First-principles data

When a V5NiRh2(102) slab in P-4m2 is calculated with r²SCAN, the surface formation energy is 2.7 J m⁻².